With ωB97X-D3(BJ), we obtain for gaseous TeO2Cl⁻ (singlet, anion of: chlorodioxotellurium) a center-to-ligand Te-O separation of 1.796 Å, a distance between the tellurium and chlorine atoms of 2.488 Å, a ∠Cl–Te–O of 101 degrees and an angle O-Te-O of 108 degrees.
Calculations on gaseous TeOBr (name: bromooxotellurium) with ωB97X-D3(BJ) yield a distance between the tellurium and oxygen atoms of 1.792 Å, a distance between the tellurium and bromine atoms of 2.473 Å and a ∠Br–Te–O of 104 degrees.
With ωB97X-D3(BJ), we obtain for gaseous TeOF⁺ (singlet, cation of: fluorooxotellurium) a distance between the tellurium and oxygen atoms of 1.729 Å, a distance between the tellurium and fluorine atoms of 1.832 Å and a ∠F–Te–O of 103 degrees.
With ωB97X-D3(BJ), we obtain for gaseous TeO2Br2 (name: dibromodioxotellurium) a center-to-ligand Te-O separation of 1.764 Å, a center-to-ligand Te-Br separation of 2.431 Å, an angle Br-Te-Br of 100 degrees, a ∠Br–Te–O of 108 degrees and an angle O-Te-O of 123 degrees.